Formula & System & Theory & Remark & Result \\
\hline
Cu substituting for Co at the Σ5 (310)[001] symmetric tilt grain boundary in fluorite CoSi2 & substituting for Co 1.3 Å from the boundary plane, one solute atom per 0.89 nm² & DFT-r2SCAN & not checked against measurements & segregation energy relative to a substitutional site in bulk CoSi2 (negative = favorable segregation) 0.09 eV \\
Al substituting for Co at the coincidence interface of Si-terminated CoSi2(111) with Ta-terminated WC-type TaN(0001) & one solute per 0.86 nm² of interface, lattice-matched at 7:12 surface cells with a 10.9° twist, mismatch strain of -2.2% and -2.2% taken up by TaN & DFT-r2SCAN & not checked against measurements; an idealized interface, with no sites tried inside the TaN & min E_seg vs. substitutional solute in bulk CoSi2 (E_seg < 0: segregation favored) -1.02 eV \\